Simulation summary

| Formula | Symmetry | Theory | CIE 1976 lightness | CIELAB a* | CIE 1976 b* coordinate | Metric chroma C*_ab |
|---|---|---|---|---|---|---|
| Ru2TaIn | P4/mmm | r2SCAN meta-GGA | 78 | -2 | -1 | 2 |
| Ba2Mg4AuGe3 | P-4m2 | r2SCAN meta-GGA | 67 | 5 | -10 | 11 |
| PdPt4Se8 | R-3m | r2SCAN meta-GGA | 74 | 1 | -1 | 1 |
| tetragonal MgRh2Bi | P4/mmm, #123 | r2SCAN meta-GGA | 79 | -3 | 0.00 | 3 |